With PBEsol, we obtain for antimony at the arsenic position (Sb_As) in Pt5MgAs [P4/mmm] (1 in 4) a substitution energy of 0.36 eV.
Calculations on Sc2TaCo3 [P4/mmm] with optPBE-vdW yield a volume of 15.2 Å³/atom.
With HISS+SOC, we obtain for the BaS3(100) surface [Aea2] (10.3 Å film) an ionization potential of 5.23 eV.
With PET-OMat-S (machine-learned potential), we obtain for hafnium at the tantalum position (Hf_Ta) (site 2 of 4) in ordered Ta0.5Nb0.5As0.125P0.875 [Cm] (1 in 8) a substitution energy of -0.47 eV.